compound & system & method & remark & energetically favored charge state with EF at the VBM of germanium [e] & stable charge q with the Fermi energy at the bottom of the Ge conduction band [e] \\
\hline
interstitial H near the interface of SiO2 on Ge(001) & 1.0 Å into the amorphous SiO2 from interface 2, bonded to 1 O at charge +1, bonded to 1 Ge at charge -1 & TASK & one site in one model; shallow levels aren't counted; its rebonding leaves an atom further out short of a bond; its depth differs with its charge & 1 & -1 \\
vacant O site with F introduced at the defect near the boundary between Al2O3 and (001)-oriented Ge & a-Al2O3 region, 0.4 Å from interface 1 (top face of Ge(001) facing Al2O3) & r²SCAN & one site in one model; shallow levels aren't counted; includes a wider rearrangement of the stack; its depth differs with its charge & 1 & -1 \\
vacant O site with F introduced at the defect near the boundary between GeO2 and (001)-oriented Ge & d_int = 0.4 Å (in a-GeO2, from interface #1) & HSE06 & one site in one model; shallow levels aren't counted & 1 & -1 \\